First-principles data

1. Mg2Hg4S2Te3Se in Cm: LDA (remark: doubtful: it includes the strain energy of another functional's geometry) MgHg2STe2–MgHg2SSe2 mixing energy (P3m1 endmembers as reference) -3.489 meV per atom
2. Mg2Hg4S2TeSe3 in Cm: PBEsol MgHg2STe2–MgHg2SSe2 mixing energy (P3m1 endmembers as reference) -3.895 meV per atom
3. MgHg2STeSe in Cm: PBEsol MgHg2STe2–MgHg2SSe2 mixing energy (P3m1 endmembers as reference) 2.526 meV per atom